Computed values

Compound; Space group; Method; Result
As1 Pd5 Tl1; P4/mmm; DFT (r2SCAN); "interband ε2 at 3 eV 11; interband ε2 at 5 eV 5.5"
Pt1 Zn4; I4/m; DFT (r2SCAN); "interband ε2 at 0.5 eV 52; interband ε2 at 0.75 eV 52; interband ε2 at 1 eV 40; interband ε2 at 1.25 eV 35; interband ε2 at 1.5 eV 33; interband ε2 at 2 eV 18"